Computed values

A Cl atom (bonded to Mo; one of 4 alike) of intact adsorbed MoOCl4 on α-cristobalite SiO2(101) with 4.9 single silanols per nm² (coverage 0.61 per nm²) was studied in HSE06 ΔSCF on r2SCAN+rVV10 geometries (remark: its lab check passed, but had no case like this), where its core-level Cl 2p3/2 binding energy (from the vacuum level of the adsorbate-free surface, calibrated to one measured line) equals 204.78 eV.
Within PBEsol ΔSCF on r2SCAN+rVV10 geometries, a Cl atom (bonded to B; accepting an H bond from O; one of 3 alike) of intact adsorbed BCl3 on a-Al₂O₃ with OH coverage of 7.2 nm⁻² (θ = 0.90 nm⁻²) (remark: its lab check passed, but had no case like this; one small patch, and a learned potential made the glass; the surface is metastable, as it has a lower form; a bond of the surface opens) is found to have a core-level Cl 2p3/2 binding energy (from the vacuum level of the adsorbate-free surface, calibrated to one measured line) of 204.18 eV.
Within PBEsol ΔSCF on r2SCAN+rVV10 geometries, a Cl atom (bonded to 3 Ru of the surface) of reacted SiCl4 (split into Cl3Si (on Ru) and Cl (on Ru)) on clean Ru(0001) (θ = 0.99 nm⁻²) (remark: its lab check passed, but had no case like this; other products may be lower) is found to have a core-level Cl 2p3/2 binding energy (from the Fermi level, calibrated to one measured line) of 198.93 eV.